RPBE gives a (0001)-oriented Sc4TiGe3 surface (P-31m) an energy of nitrogen adsorption with the revised Perdew–Burke–Ernzerhof (RPBE) functional of -2.22 eV. r2SCAN meta-GGA predicts that Rb2SiBr4 (P2_1/m) has an enthalpy of formation of -1.3 eV atom⁻¹. r2SCAN+rVV10 predicts that KNa5Si4B12 (P3m1) has a density of 2.12 g/cc, a decomposition energy (negative if stable) of 37 meV atom⁻¹ and an E_coh per atom of 4.70 eV atom⁻¹. r2SCAN+rVV10 gives a (001)-oriented KRh2Sb2 surface (I4/mmm) an electron work function of 1.4 eV. r2SCAN meta-GGA gives Ta3Ni4Pt2 (I4/mmm) (remark: with spin-orbit coupling) a decomposition energy (negative if stable) of 53 meV atom⁻¹. r2SCAN+rVV10 gives RbLi2Bi2SbTe3Se3 (R3m) (no spin) an enthalpy of formation of -0.7 eV atom⁻¹. r2SCAN+U gives NiO(OH)2 (P2_12_12_1) an atomic volume of 8 Å^3/atom. HSE06 hybrid DFT predicts that Mg4CrN4Se (I-4) has a calculated bandgap energy of 2.8 eV. r2SCAN meta-GGA gives a (001)-oriented Cu2GaO4 surface (I4_1/amd) a surface energy of 0.9 J m-2. r2SCAN meta-GGA gives La47HfAl16 (I4/mmm) an atomic volume of 31 Å^3/atom. r2SCAN meta-GGA predicts that Sr2P7Br (P213) has an electronic contribution to the dielectric constant from r2SCAN of 6.13. r2SCAN+rVV10 gives the (10-12) surface of La5Sn3Se (P63/mcm) a surface energy of 1.1 J m-2. r2SCANh predicts that Ca11HfC24 (C2/m) has a calculated bandgap energy of 1.1 eV. r2SCAN+rVV10 gives CaDy2O4 (Fd-3m) (remark: 4f moments left out) a magnetic moment per atom of 0.0 μB per atom. the study of doping limits (r2SCAN, against HSE06's band edges) predicts that B4As3P (I-42m) has an n-type doping limit below the CBM of -0.28 eV and a Fermi-level limit for hole doping, measured upward from the top of the valence band of -0.97 eV. r2SCAN meta-GGA gives Ta4Pb (P4/nmm) a magnetic moment per atom of 0.0 μB per atom. r2SCAN meta-GGA predicts that ZnAlTaO5 (Cc) has an electronic contribution to the dielectric constant from r2SCAN of 4.23. r2SCAN meta-GGA gives SrCa2Al6C6 (P-31m) a calculated bandgap energy of 1.0 eV. RPBE predicts that the (001) surface of Ta2TcB2 (Pmmn) has an energy of nitrogen adsorption with the revised Perdew–Burke–Ernzerhof (RPBE) functional of -1.10 eV. rev-vdW-DF2 gives CsPdBi (P2_1/m) an atomic volume of 35 Å^3/atom. HSE06 hybrid DFT gives V2Mo2O11 (C2/m) a calculated bandgap energy of 1.8 eV. the filling of voids (r2SCAN) predicts that RhVO4 (Cmcm) (element: Li) has an inserted Li per f.u. of 1. r2SCAN meta-GGA predicts that Ho3CuSiSe7 (P6_3) (remark: 4f moments left out) has a magnetic moment per atom of 0.0 μB per atom. r2SCAN+D4 predicts that Li2HfN2 (P-3m1) has a shear modulus of 131 GPa and a Young's modulus of elasticity of 305 GPa.